Ta2TiSi3C6 (P3m1), +1.2% shear strain between [0001] and [11-20]
functional: r2SCAN
nearest-neighbor distance averaged over all atoms: 1.955 Å
shortest bond length from Si to its first coordination sphere: 1.920 Å
longest Si–X distance (X = first-shell neighbor): 1.949 Å

Zr5Mo (C2/m), +2.4% biaxial strain in the (001) plane, other dimensions held
functional: r2SCAN
nearest-neighbor distance averaged over all atoms: 2.918 Å
shortest bond length from Zr to its first coordination sphere: 2.836 Å
longest Zr–X distance (X = first-shell neighbor): 3.692 Å

Cd5SSe2Te2 (R3m), on the lattice of Hg5SSe2Te2
functional: PBEsol
nearest-neighbor distance averaged over all atoms: 2.653 Å
⟨d⟩ from the Cd site to its 4 NNs: 2.704 Å

rhombohedral BaTiO3 (R3m), +2.25% uniaxial strain along [11-20], other dimensions held
functional: r2SCAN
nearest-neighbor distance averaged over all atoms: 2.044 Å
shortest bond length from O to its first coordination sphere: 1.861 Å
longest O–X distance (X = first-shell neighbor): 2.220 Å

Bi3PdZr2 (P-4m2), in the Zr2PdSb3 lattice
functional: r2SCAN
nearest-neighbor distance averaged over all atoms: 2.918 Å
first-shell ⟨d⟩ at the Bi site: 2.958 Å

WMoIrCo (Pmmm), on the lattice of WMoIrPt
functional: r2SCAN
nearest-neighbor distance averaged over all atoms: 2.730 Å
⟨d⟩ from the Co site to its 12 NNs: 2.768 Å

W2CrSe4Te2 (P3m1), -3.6% uniaxial strain along [0001], other dimensions held
functional: r2SCAN+rVV10
remark: not the ground state; doubtful
nearest-neighbor distance averaged over all atoms: 2.553 Å
shortest bond length from Se to its first coordination sphere: 2.536 Å
longest Se–X distance (X = first-shell neighbor): 2.537 Å

ordered Mg0.5Cd0.5Te (R3m), uniaxial ε_[0001] = -3%, ε_⊥ = 0
functional: HSE06
nearest-neighbor distance averaged over all atoms: 2.774 Å
shortest bond length from Te to its first coordination sphere: 2.755 Å
longest Te–X distance (X = first-shell neighbor): 2.813 Å

CrHf4 (I4/m), in the Hf4W lattice
functional: PBEsol
nearest-neighbor distance averaged over all atoms: 2.756 Å
⟨d⟩ from the Cr site to its 8 NNs: 2.756 Å

NiV2 (Fmmm), +2% biaxial strain parallel to (010), zero out-of-plane strain
functional: r2SCAN
nearest-neighbor distance averaged over all atoms: 2.533 Å
shortest bond length from V to its first coordination sphere: 2.533 Å
longest V–X distance (X = first-shell neighbor): 2.861 Å

AuZr7 (P4/mmm), in the Nb7Au lattice
functional: r2SCAN
nearest-neighbor distance averaged over all atoms: 2.839 Å
first-shell ⟨d⟩ at the Zr site: 2.991 Å

Al3Rh2Mn (P4/mmm), +3% biaxial strain parallel to (110), zero out-of-plane strain
functional: r2SCAN
nearest-neighbor distance averaged over all atoms: 2.602 Å
shortest bond length from Mn to its first coordination sphere: 2.696 Å
longest Mn–X distance (X = first-shell neighbor): 2.743 Å

ordered Mg0.4Cd0.6S (Imm2), +2% biaxial strain parallel to (100), zero out-of-plane strain
functional: r2SCAN
nearest-neighbor distance averaged over all atoms: 2.521 Å
shortest bond length from Cd to its first coordination sphere: 2.566 Å
longest Cd–X distance (X = first-shell neighbor): 2.587 Å

OsV2 (P-3m1), in the Nb2Os lattice
functional: r2SCAN
nearest-neighbor distance averaged over all atoms: 2.742 Å
⟨d⟩ from the V site to its 8 NNs: 2.775 Å

ordered Zn0.5Hg0.5PbS2 (P-42m), in the ZnCd2HgS4 lattice
functional: HSE06
nearest-neighbor distance averaged over all atoms: 2.380 Å
⟨d⟩ from the Pb site to its 4 NNs: 2.680 Å

Rh2MgCaC2 (Fmmm), in the CaMgRh2N2 lattice
functional: PBEsol
nearest-neighbor distance averaged over all atoms: 2.029 Å
⟨d⟩ from the C site to its 2 NNs: 1.864 Å

Mg3PBr3 (Pm), in the Mg3PCl3 lattice
functional: r2SCAN
nearest-neighbor distance averaged over all atoms: 2.470 Å
first-shell ⟨d⟩ at the Br site: 2.588 Å

TaAsO5 (P4/nmm), uniaxial strain ε = -1.2% along [110]
functional: r2SCAN
remark: doubtful: two programs disagree under PBEsol
nearest-neighbor distance averaged over all atoms: 1.717 Å
shortest bond length from O to its first coordination sphere: 1.670 Å
longest O–X distance (X = first-shell neighbor): 2.144 Å

Al2BeTe3Se (P1), uniaxial ε_[100] = +3%, ε_⊥ = 0
functional: r2SCAN
nearest-neighbor distance averaged over all atoms: 2.430 Å
shortest bond length from Te to its first coordination sphere: 2.494 Å
longest Te–X distance (X = first-shell neighbor): 2.663 Å

cubic spinel Ga2ZnO4, uniaxial ε_[111] = -1.5%, ε_⊥ = 0
functional: r2SCAN
nearest-neighbor distance averaged over all atoms: 1.963 Å
shortest bond length from Ga to its first coordination sphere: 1.979 Å
longest Ga–X distance (X = first-shell neighbor): 1.986 Å

AuSrAs (P6_3mc), in the CaAuAs lattice
functional: PBEsol
nearest-neighbor distance averaged over all atoms: 2.754 Å
⟨d⟩ from the Sr site to its 12 NNs: 3.199 Å

ordered SrS0.25Se0.75 (Cmmm), in the Ba4SSe3 lattice
functional: r2SCAN
nearest-neighbor distance averaged over all atoms: 3.279 Å
⟨d⟩ from the Sr site to its 6 NNs: 3.296 Å

Z-phase CrNbN, +1.5% [100]/[001] shear strain
functional: r2SCAN
nearest-neighbor distance averaged over all atoms: 2.074 Å
shortest bond length from Cr to its first coordination sphere: 2.037 Å
longest Cr–X distance (X = first-shell neighbor): 2.037 Å

Al5Ti (C2/m), in the NiAl5 lattice
functional: r2SCAN
nearest-neighbor distance averaged over all atoms: 2.722 Å
⟨d⟩ from the Ti site to its 12 NNs: 2.733 Å

SrAl2C2 (P-3m1), +1% biaxial strain in the (0001) plane, other dimensions held
functional: r2SCAN
nearest-neighbor distance averaged over all atoms: 2.256 Å
shortest bond length from C to its first coordination sphere: 2.106 Å
longest C–X distance (X = first-shell neighbor): 2.133 Å

WRu2Ag (Ama2), on the lattice of WRu2Ir
functional: r2SCAN
nearest-neighbor distance averaged over all atoms: 2.655 Å
⟨d⟩ from the Ag site to its 12 NNs: 2.724 Å

KH2I (Pmmn)
functional: r2SCAN+D3(BJ)
remark: doubtful
nearest-neighbor distance averaged over all atoms: 2.082 Å
lattice parameter along the a axis: 4.836 Å
c lattice constant: 9.197 Å
⟨d⟩ from the K site to its 6 NNs: 3.498 Å

MoRbSeO6 (P312), in the RbMoTeO6 lattice
functional: r2SCAN
nearest-neighbor distance averaged over all atoms: 2.040 Å
⟨d⟩ from the Se site to its 6 NNs: 1.916 Å

PtSnTiSe6 (P3m1), +3.6% biaxial strain parallel to (0001), zero out-of-plane strain
functional: r2SCAN+D3(BJ)
nearest-neighbor distance averaged over all atoms: 2.627 Å
shortest bond length from Sn to its first coordination sphere: 2.718 Å
longest Sn–X distance (X = first-shell neighbor): 2.721 Å

CoTi3 (P6_3/mmc), in the Ti3Ga lattice
functional: r2SCAN
nearest-neighbor distance averaged over all atoms: 2.709 Å
⟨d⟩ from the Co site to its 12 NNs: 2.813 Å

CoFe2 (Fd-3m), in the Fe2Pd lattice
functional: PBEsol
nearest-neighbor distance averaged over all atoms: 2.487 Å
⟨d⟩ from the Co site to its 16 NNs: 2.789 Å

TaAu3 (P63/mmc), on the lattice of TaRh3
functional: r2SCAN
nearest-neighbor distance averaged over all atoms: 2.709 Å
⟨d⟩ from the Au site to its 12 NNs: 2.734 Å